* MoRh (R-3m, no. 166), (0001) in-plane biaxial strain of +1%: PBEsol wavenumber of the lowest-lying optical phonon at the Brillouin zone centre (negative if imaginary) 112.2 cm-1
* NbP (I41md, no. 109), (100) in-plane biaxial strain of +1.5%: PBE wavenumber of the lowest-lying optical phonon at the Brillouin zone centre (negative if imaginary) 175.3 cm-1
* InB3As4 (P-43m, no. 215): PBE+D3 wavenumber of the lowest-lying optical phonon at the Brillouin zone centre (negative if imaginary) 95.65 cm-1
* lonsdaleite Si, (0001) in-plane biaxial strain of +4.5%: rSCAN wavenumber of the lowest-lying optical phonon at the Brillouin zone centre (negative if imaginary) 109.8 cm-1
* Rb2NiTe2 (Immm, no. 71), -2% axial strain in the [010] direction: MACE-MPA-0 (machine-learned potential) wavenumber of the lowest-lying optical phonon at the Brillouin zone centre (negative if imaginary) 45.55 cm-1
* SrZrRu6Si4 (P6/mmm, no. 191): SevenNet-0 (machine-learned potential) wavenumber of the lowest-lying optical phonon at the Brillouin zone centre (negative if imaginary) -116.3 cm-1
* ordered Sc0.8In0.2N (C2/m, no. 12): LDA wavenumber of the lowest-lying optical phonon at the Brillouin zone centre (negative if imaginary) 133.6 cm-1
* Al4NbC4 (P-3m1, no. 164): SevenNet-0 (machine-learned potential) wavenumber of the lowest-lying optical phonon at the Brillouin zone centre (negative if imaginary) 60.39 cm-1
* MgZn3O4 (Pmm2), +1.5% biaxial strain in the (001) plane: PBE wavenumber of the lowest-lying optical phonon at the Brillouin zone centre (negative if imaginary) 103.7 cm-1
* Si5C3Ge2 (R3m, no. 160): PET-OMAD-S (machine-learned potential) wavenumber of the lowest-lying optical phonon at the Brillouin zone centre (negative if imaginary) -37.30 cm-1
* rock-salt YAs, -2.25% axial strain in the [001] direction: CHGNet 0.3.0 (machine-learned potential) wavenumber of the lowest-lying optical phonon at the Brillouin zone centre (negative if imaginary) 117.3 cm-1
* MgSiO3 (C2/m), +3% biaxial strain in the (100) plane, other dimensions held: LDA wavenumber of the lowest-lying optical phonon at the Brillouin zone centre (negative if imaginary) 157.1 cm-1
* FeAsCl (Pmn21): PBE wavenumber of the lowest-lying optical phonon at the Brillouin zone centre (negative if imaginary) 107.5 cm-1
* HgZnNCl (P3m1, no. 156), using the CdZnNCl cell parameters: PBE+D3(BJ) wavenumber of the lowest-lying optical phonon at the Brillouin zone centre (negative if imaginary) 44.09 cm-1
* ThBiSe (P4/nmm, no. 129), using the ThSbSe cell parameters: SevenNet-l3i5 (machine-learned potential) wavenumber of the lowest-lying optical phonon at the Brillouin zone centre (negative if imaginary) 31.95 cm-1
* Li2SrGa2 (I4/mmm, no. 139), (001) in-plane biaxial strain of +1%: PET-OMat-S (machine-learned potential) wavenumber of the lowest-lying optical phonon at the Brillouin zone centre (negative if imaginary) 70.57 cm-1